## ordered Ta$_{0.5}$Nb$_{0.5}$Mo$_{4}$ (#65), +2% biaxial strain in the (001) plane
r2SCAN+SOC results
remark: doubtful
electronic density of states near the Fermi level (within about 0.2 eV): 0.458 states/eV per atom
energy relative to the unstrained structure: 14.04 meV atom⁻¹

## Ag$_{2}$SrZn (#160)
rMS-RPBEl results
electronic density of states near the Fermi level (within about 0.2 eV): 0.426 states/eV per atom
average Fermi velocity: 7.936 10⁵ m/s

## AlLa$_{3}$O (#221), +3.38% shear strain between [110] and [001]
HSE06 results
electronic density of states near the Fermi level (within about 0.2 eV): 0.456 states/eV per atom
energy relative to the unstrained structure: 3.078 meV atom⁻¹
shearing stress: 1.249 GPa

## AsLaPt (#187)
vdW-DF2 results
electronic density of states near the Fermi level (within about 0.2 eV): 0.343 states/eV per atom
average Fermi velocity: 3.074 10⁵ m/s
Hill shear modulus: 24.54 GPa
VRH-averaged elastic modulus E: 66.92 GPa
elastic tensor component C$_{11}$: 133.8 GPa
elastic tensor component C$_{12}$: 100.3 GPa